DFT results

Formula  Space group  Method  E<sub>g</sub>,dir − E<sub>g</sub> (HSE06+SOC) [eV]  SOC-induced band gap narrowing (HSE06) [eV]
LiNbTe<sub>2</sub>  P6<sub>3</sub>/mmc  HSE06 with spin-orbit coupling  0.21  0.02
NaPt<sub>2</sub>S<sub>3</sub>  R-3m  HSE06 with spin-orbit coupling  0.00  0.03
Ag3AuBr4  P-42m  HSE06 with spin-orbit coupling  0.00  0.14
TlAsS2  R-3  HSE06 with spin-orbit coupling  0.04  0.09
ordered SnSe<sub>0.5</sub>S<sub>0.5</sub>  Pmc2<sub>1</sub>  HSE06 with spin-orbit coupling  0.32  0.04
kesterite Ag₂GeS₄Zn  -  HSE06 with spin-orbit coupling  0.00  0.01
Li<sub>2</sub>AuAlP<sub>2</sub>  Ibam  HSE06 with spin-orbit coupling  0.22  0.00
ordered Cd<sub>0.5</sub>Zn<sub>0.5</sub>As<sub>2</sub>  F222  HSE06 with spin-orbit coupling  0.45  0.01